Computed values

| formula | space group | method | result |
|---|---|---|---|
| NaSmUO₅ | P2₁/c | DFT-r2SCAN | ρ 6.97 g/cm³ |
| CdZn3Si4As8 | P-4 | DFT-HSE06 | ρ 4.76 g/cm³; energy above the lowest-energy combination of other phases 9 meV/atom |
| HfTiSe₃ | P-1 | r2SCAN+rVV10 | ρ 7.01 g/cm³; energy above the lowest-energy combination of other phases 10 meV/atom; E_coh per atom 5.39 eV/atom; DOS at E_F 0.19 per eV per atom |
| Sc₃NbN₄ | P-3m1 | DFT-r2SCAN | ρ 5.33 g/cm³; energy above the lowest-energy combination of other phases 9 meV/atom; E_coh per atom 6.73 eV/atom; DOS at E_F 0.02 per eV per atom |
| YMg3AsP2 | C2/m | r2SCAN+rVV10 | ρ 3.38 g/cm³; energy above the lowest-energy combination of other phases 44 meV/atom; E_coh per atom 3.91 eV/atom |
| LuNbO₃ | Pbca | DFT-r2SCAN | ρ 8.51 g/cm³; energy above the lowest-energy combination of other phases -38 meV/atom; E_coh per atom 7.14 eV/atom |
| ZnSiO₂ | P-3 | DFT-r2SCAN | ρ 3.42 g/cm³; energy above the lowest-energy combination of other phases 37 meV/atom; E_coh per atom 5.18 eV/atom; DOS at E_F 0.05 per eV per atom |
| La4O5 | P-3m1 | DFT-r2SCAN | ρ 6.33 g/cm³; energy above the lowest-energy combination of other phases 8 meV/atom; E_coh per atom 6.73 eV/atom; DOS at E_F 0.08 per eV per atom |